{"compound": "NaBaAgVSe4", "space_group": "I-4", "method": "SevenNet-0 (machine-learned potential)", "B0 [GPa]": 30}